Calculated properties

metallic rhodium (Rh) was studied in BLYP, where its mean density of states in a window of roughly ±0.2 eV centred on E<sub>F</sub> equals 1.539 states/eV per atom and its average band velocity magnitude at E<sub>F</sub> equals 5.366 10⁵ m/s.
SnW<sub>2</sub>NbSi<sub>5</sub> [Cm] was studied in rev-vdW-DF2, where its mean density of states in a window of roughly ±0.2 eV centred on E<sub>F</sub> equals 0.294 states/eV per atom.